Calculated properties

We ran ωB97M-V//ωB97X-D3(BJ) on the gas-phase dissociative ionization e⁻ + Sn(O)Me2 → SnMe2⁺ + O + 2 e⁻ (remark: not checked against measurements) and found that its thermodynamic energy threshold E_thr at 0 K is 11.21 eV.

When an O atom (bonded to 1 In, 1 Ga and 2 Zn; 3.33 Å from the defect) at an O vacancy holding one H (charge +1; as H on metal; the missing O was bonded to 2 In and 1 Zn; nearest metals Zn at 1.8 Å, In at 2.0 Å, In at 2.3 Å, In at 3.3 Å and Zn at 3.5 Å) in amorphous 2:1:3 indium-gallium-zinc oxide is calculated with HSE06 on r2SCAN geometries (remark: such values missed their lab check; a learned potential made the glass), the NQCC C_Q for ¹⁷O is -1.44 MHz.

When the abstraction reaction Ga(CH3)3 + OH → Ga(CH2)(CH3)2 + H2O in the gas phase is calculated with PBE0-D3(BJ)//ωB97X-D3(BJ), the reaction enthalpy ΔH_r (298 K) is -74.7 kJ/mol.

We ran r2SCAN ΔSCF on r2SCAN+rVV10 geometries on a surface O atom (bonded to 4 Hf; 2.9 Å below the adsorbate-free surface's top heavy atom) beside intact adsorbed acetylacetone (enol) on bare monoclinic-phase HfO2 (001) substrate (coverage 0.95 per nm²) (remark: its lab check passed, but had no case like this; the surface is metastable, as it has a lower form; at best metastable, as a reacted form is lower; a bond of the surface opens) and found that its binding energy E_b of the oxygen 1s level with respect to the vacuum level of the surface without adsorbates (calibrated to one measured line) is 535.92 eV, its O 1s core-level shift with respect to the substrate line is -0.13 eV, its O 1s core-level shift excluding final-state screening, relative to the same line of the substrate is -0.13 eV and its final-state contribution to the O 1s core-level shift relative to the substrate peak is 0.00 eV.

We ran LAK + Boltzmann transport with a constant mean free path on half-Heusler RuHfSb (r2SCAN structure) (remark: not checked against measurements) and found that its orbital MR (B ⊥ I, Bλ = 100 T nm, three-axis average) is 0.48 %, its orbital MR (B ⊥ I, Bλ = 1000 T nm, three-axis average) is 20 %, its three-axis-averaged longitudinal orbital magnetoresistance at Bλ = 100 T·nm is 0.35 % and its three-axis-averaged longitudinal orbital magnetoresistance at Bλ = 1000 T·nm is 14 %.

We ran PBEsol + Boltzmann transport with a constant mean free path on SrCd2 [Imma] (r2SCAN structure, axes a < b < c) (remark: the same calculation in r2SCAN missed its lab check) and found that its ordinary Hall effect (OHE) coefficient in a weak a-axis magnetic field at 295 K (negative for electrons) is -1.55 ×10⁻¹⁰ m³/C, its ordinary Hall coefficient for B ∥ b and ω_cτ ≪ 1 at 295 K (R_H < 0 for electrons) is 2.61 ×10⁻¹⁰ m³/C, its 295 K low-field ordinary Hall coefficient (B along c, electrons negative, holes positive) is 0.895 ×10⁻¹⁰ m³/C and its low-field ordinary Hall constant at 295 K, averaged over field directions (positive if hole-like) is 0.652 ×10⁻¹⁰ m³/C.

We ran rev-vdW-DF2 on SiHOC(CH3)(CHC(CH3)(O)) adsorbed on Rh(111) and found that its silicon–hydrogen bond length in the adsorbate is 1.50 angstrom.

When the reaction acac* → CH3C(CH)O* + CH3CO* on Al-terminated RuAl(100) (acac: acetylacetonate) is calculated with optB88-vdW//rev-vdW-DF2 (remark: the same calculation in rev-vdW-DF2 missed its lab check), the E_TS − E_IS, with the adsorbed reactant as initial state is 0.41 eV.

When gaseous Ru(PMe3) (name: (trimethylphosphine)ruthenium) is calculated with ωB97M-V without VV10//ωB97X-D3(BJ), the magnitude of the dipole moment is 0.97 D.

We ran rev-vdW-DF2 on cleavage of hydrogen from surface-bound CH2CHC, with CHCHC and H both staying adsorbed, on TaSi2(10-12) terminated by silicon (remark: not checked against measurements; the surface itself rearranges) and found that its energy change of the surface reaction, each species adsorbed on its own is -0.35 eV.

When atomic F adsorbed on 4H-SiC(0001), with one H on each top Si atom (coverage 1.02 per nm², reacted: on 1 Si, H came loose from the slab, and in the surface 1 Si-H bond opened) is calculated with HSE06-D3//r2SCAN+rVV10 (remark: not checked against measurements; other products may be lower), the reactive adsorption energy E_ads vs. gas-phase adsorbate (more negative = stronger binding) is -2.64 eV.

When a Ga atom (neighbours O at 1.87, 1.92 and 1.94 Å; nearest metal Ga at 2.88 Å; 1.91 Å from the defect) with the most spin in its sphere at an O vacancy (charge +1; the missing O was bonded to 2 Ga; nearest metals Ga at 1.7 Å, Ga at 1.9 Å, Ga at 3.0 Å, Ga at 3.5 Å and Ga at 3.6 Å) in Ga2O3 in the amorphous state is calculated with DFT-r2SCAN (remark: a learned potential made the glass; this form is never the stable one in HSE06), the s-orbital spin population in the atom's PAW sphere is 0.152 electrons, the p-projected spin density integrated over the atomic PAW sphere is 0.120 electrons and the d-projected spin population within the atomic PAW sphere is 0.001 electrons.

We ran r2SCAN+rVV10 on wurtzite-type AlN with magnesium substituted on 16.7% and silicon on 16.7% of the cation sites ((0001) film at +1% biaxial strain, one quasi-random Al32Mg8Si8N48 cell) and found that its effective coordination number of Al is 3.9, its mean Al bond length is 1.893 angstrom, its effective coordination number of Mg is 3.9, its mean Mg bond length is 2.041 angstrom, its effective coordination number of Si is 3.9 and its mean Si bond length is 1.775 angstrom.

When the reaction [C4H9S]* + MoCl5 → Cl* + [C4H9S]MoCl4 at a full inhibitor layer of butanethiol (bound by BuSH + OH* → C4H9S* + H2O; 4.1 per nm²) on amorphous MoO3 with 4.1 OH/nm² (model of the native oxide on Mo) (1.46 nm² cell) is calculated with r2SCAN+rVV10 (remark: not checked against measurements; a lower path may exist; from a constrained structure, not a true saddle; one patch of a glass that a learned potential made), the E_TS relative to the separated reactants is 0.56 eV and the energy barrier with respect to the adsorbed state is 1.30 eV.

We ran HSE06 on r2SCAN geometries on an O atom (bonded to 1 In and 2 Ga; 3.16 Å from the defect) at an O vacancy holding one H (charge -1; as H on metal; the missing O was bonded to 2 In and 1 Ga; nearest metals Ga at 1.5 Å, In at 2.0 Å, In at 2.4 Å, Ga at 3.0 Å and Ga at 3.4 Å) in a-InGaO (In:Ga = 1:2) (remark: such values missed their lab check; a learned potential made the glass; metals trap two of the electrons, and in HSE06 such forms are almost never as stable as charge +1) and found that its NQCC C_Q for ¹⁷O is 6.45 MHz.

We ran r2SCAN+rVV10 on a single Co adatom on Ta(110) (remark: this method missed its lab check on barriers; functionals disagree on its spin) and found that its adatom migration barrier for hopping in the most favorable direction is 0.473 eV.